Computed values

Task: estimate the r²SCAN with half a core hole result for a hydroxyl's O at interstitial H (charge +1) in amorphous InGaZnO4 (remark: such values missed their lab check; a learned potential made the glass; some sites aren't minima in HSE06; some sites include a lasting rearrangement of the glass).
Answer: O K-edge absorption centroid shift relative to the same atom without the defect, averaged over 66 sites 1.33 eV, shift in the center of gravity of the O K-edge absorption spectrum relative to the same atom in the defect-free structure, lowest value among 66 sites 0.74 eV, highest value over 66 sites of the oxygen K-edge X-ray absorption centroid shift, referenced to the same atom without the defect 1.89 eV and standard deviation (1σ) of the O K-edge absorption centroid shift over 66 sites 0.21 eV

Q: What does LAK with a full core hole on r²SCAN geometries give for the O atom (of those within 4 Å) whose 1s level changes most at an O vacancy (charge +2) in amorphous oxide with a metal composition of In:Ga:Zn = 1:3:6 (remark: such values missed their lab check; a learned potential made the glass; some sites aren't minima in HSE06; most sites include a lasting rearrangement of the glass)?
A: The O K-edge absorption centroid shift relative to the same atom without the defect, averaged over 37 sites is -0.09 eV, the shift in the center of gravity of the O K-edge absorption spectrum relative to the same atom in the defect-free structure, lowest value among 37 sites is -0.76 eV, the highest value over 37 sites of the oxygen K-edge X-ray absorption centroid shift, referenced to the same atom without the defect is 0.39 eV, the standard deviation (1σ) of the O K-edge absorption centroid shift over 37 sites is 0.26 eV, the site-averaged oxygen K-edge X-ray absorption centroid shift (4 sites bonded to 2 gallium and 1 zinc atoms, each referenced to the same atom without the defect) is -0.11 eV and the site-averaged oxygen K-edge X-ray absorption centroid shift (3 sites bonded to 2 gallium and 2 zinc atoms, each referenced to the same atom without the defect) is -0.41 eV.